Simulation summary

| crystal | symmetry | functional | maximum local spin magnetic moment μ<sub>spin</sub> within a sphere [μ_B] | avg. spin splitting (VBM − 1 eV to VBM) [eV] | average spin splitting in the lowest 1 eV of unoccupied states [eV] | E(best non-AM order) − E(best AM order) [meV per magnetic atom] |
|---|---|---|---|---|---|---|
| K<sub>2</sub>CuNiF<sub>6</sub> | No. 127 | r²SCAN+U | 1.73 | 0.027 | 0.019 | 10 |